* vanadium nitride (VN) (P-6m2), Ta atom occupying a vanadium lattice site (Ta_V): optB86b-vdW on r²SCAN geometries (remark: not checked against measurements) heat of solution of tantalum (references: bulk Ta and bulk V) 0.51 eV
* SiO2/Si(001) interface at a compressive biaxial strain of 1.5%, Si atom (bonded to 4 Si at 2.35 to 2.56 Å; 3.5 Å from the defect's centre; 7.6 Å into the Si from the interface) at a Si vacancy (charge 0; 7.7 Å into the Si from the interface) in a stack: HSE06 ΔSCF (remark: atoms' shifts narrowly missed their lab check; one small model of the interface; the frozen core made Si's shifts 12% too large in test molecules) Si 2p CLS vs. the same atom with the defect absent 0.20 eV
* polar orthorhombic (Pca21) HfO2 with La on 6.25% of the cation sites and compensating vacancies on 1.56% of the O sites, (111) film at +2% biaxial strain, one quasi-random Hf30La2O63 cell, uniform polarization reversal with oxygen crossing the cation planes, through Pbcm: DFT (LDA) (remark: not checked against measurements) ferroelectric switching energy barrier 158.7 meV per formula unit, ΔE(reversed − initial), same dopant site occupancy -0.9 meV per formula unit, P_s along c (ΔP/2) 69.2 μC/cm²
* Ga3AlP4 (P-43m), Ge on P's site, an ordered alloy: r²SCAN with HSE06 band edges (remark: this method missed its lab check on levels) ZPL (e⁻ capture at q = 0) 1.75 eV, lattice relaxation energy for electron capture by the 0 charge state 0.25 eV, average phonon energy for electron capture in charge state 0 37 meV, lower bound on the Huang–Rhys factor S for electron capture in charge state 0 6.7, classical barrier for nonradiative electron capture in the 0 charge state 2.25 eV, photoluminescence linewidth at 300 K for recombination of a conduction-band electron with the defect in charge state 0 0.29 eV
* the aqueous half-reaction [Ni(NH3)5(H2O)]³⁺ + e⁻ ⇌ [Ni(NH3)5(H2O)]²⁺: LC-ωPBE-D3(BJ)/SMD//B3LYP-D4 with no outer waters and a literature proton hydration energy (remark: the same calculation in ωB97M-V/SMD missed its lab check; the method's mean absolute error on like measurements is 0.44 V) standard electrode potential relative to the standard hydrogen electrode (SHE) 1.57 V
* gaseous InMePh, name: methyl(phenyl)indium: binary-encounter-Bethe (BEB) theory on G0W0 levels//ωB97X-D3(BJ) (remark: not checked against measurements) electron energy at the peak of the ionisation cross section 70 eV
* tin-doped Hf0.5Zr0.5O2 in the polar Pca2_1 phase, Sn on 6.25% of cation sites, polar-phase (001) in-plane lattice, ε_∥ = 0%, this phase in its lowest-energy epitaxial orientation, single quasirandom Hf15Zr15Sn2O64 supercell: r²SCAN+rVV10 effective coordination number of O 3.4, mean interatomic distance from O to its bonded neighbors 2.136 angstrom
* initially bare Cu(111), then modified (added N: 6.1 per nm²), recoil ejection of N from the surface, kick along the outward normal to the N atom, which has 4 N-Cu bonds to the surface and lies 0.16 Å below the highest atom, 0.66 nm² cell at 0 K: DFT (r2SCAN) mean length of its N-Cu bonds to the surface before the kick 1.86 angstrom, Bader charge on the kicked N atom before the kick -1.08 e, avg. Bader charge (bonded Cu neighbors, pre-kick) 0.44 e
* gas-phase conversion of WO(NH2)2Cl2 to WO(NH2)3Cl via protonolysis by NH3 with release of HCl: CCSD(T)//ωB97X-D3(BJ) (remark: the same calculation in ωB97M-V missed its lab check on activation energies; its basis overbinds saddles with such heavy atoms, so the barrier is probably too low) activation enthalpy ΔH‡ at 298 K for the singlet pathway from isolated reactants 35.4 kJ mol⁻¹
* HfZrO4 (Pc), La on Hf's site next to Ta on Hf's site, polar orthorhombic phase, Hf and Zr in alternate (001) planes, charge +1, spin 1/2, about C1 symmetry, nucleus: Zr with 7 O at 2.01 to 2.33 Å, 2.1 Å from the atom with the most spin: PBEsol on HSE06 geometries (remark: a lower, rearranged state exists; the isotropic part lacks core polarization) ⁹¹Zr anisotropic hyperfine coupling constant b (A∥ = a + 2b) 0.70 MHz
* c-indium oxide, Ga-Ga pair (GaIn–GaIn), charge +1, spin 1/2, on the In site with 6 O at a mean 2.18 Å and the In site with 6 O at a mean 2.19 Å, about C1 symmetry, nucleus: In with 6 O at 2.09 to 2.32 Å, 4.85 Å from the atom with the most spin: r²SCAN on HSE06 geometries ¹¹⁵In nuclear quadrupole coupling constant -188 MHz, local spin population from Voronoi analysis 0.000 electrons
* a-GaZnO (Ga:Zn = 5:1), O atom (bonded to 3 Ga; 3.42 Å from the defect) at an O vacancy (charge +2; the missing O was bonded to 3 Ga; nearest metals Ga at 2.1 Å, Ga at 2.6 Å, Ga at 2.7 Å, Ga at 2.9 Å and Ga at 3.8 Å): DFT (r2SCAN) (remark: such values missed their lab check; a learned potential made the glass; includes a lasting rearrangement of the glass) NQCC C_Q for ¹⁷O 6.84 MHz, asymmetry parameter η of the electric field gradient tensor 0.25
* bare GaAs(110) facet, reaction InMe3 → InMe2* + Me* (dissociative adsorption), in-plane supercell area 1.35 nm²: RPBE//r²SCAN+rVV10 (remark: not checked against measurements) pre-reaction adsorption energy, negative when bound 0.17 eV, ΔE_rxn from the separated reactants to the product -0.37 eV
* α-cristobalite SiO2(101) with 4.9 single silanols per nm², etch step (*O)Si(CH3)3 + HF(g) + H2O(g) → *OH + H2O(g) + SiF(CH3)3(g) (HF breaking the last Si-O back bond, with H2O as the proton's relay), 1.63 nm² cell: r²SCAN+rVV10 (remark: this method missed its lab check on barriers) forward barrier from the adsorbed state 1.54 eV, ΔE‡ measured from the separated reactants 0.04 eV, activation energy of the reverse reaction starting from the adsorbed products 1.41 eV
* initially bare amorphous Al2O3 surface after substitution of 2 Br for each of 2.7 O atoms per nm², removal of one surface atom as AlBr3(g), 1.11 nm² slab cell: rev-vdW-DF2//r²SCAN+rVV10 (remark: not checked against measurements; a rebuilt layer, which a real surface needn't reach; an upper bound; one patch of a glass that a learned potential made) energy of removal at the most favourable site found, using surface ligands where any are needed 3.96 eV
* w-aluminum nitride, Ni atom occupying an Al lattice site (NiAl), charge 0, spin 3/2, about C3v symmetry, nucleus: N with 3 Al at 1.88 Å and 1 Ni at 1.95 Å, 1.95 Å from the atom with the most spin, mean of 4 alike: r²SCAN on HSE06 geometries (remark: in a test radical the isotropic part was over 25% off the all-electron value) a_iso(¹⁴N) 9.62 MHz, dipolar hyperfine coupling T of ¹⁴N (A∥ = A_iso + 2T) 2.72 MHz